Compound & System & Functional & Remark & Total electron-impact ionization cross section at the peak [Å²] & Energy of the electron-impact ionisation cross-section maximum [eV] \\
\hline
gaseous OsCl3 & name: osmium trichloride & binary-encounter-Bethe (BEB) theory on G0W0 levels//ωB97X-D3(BJ) & not checked against measurements & 16.0 & 70 \\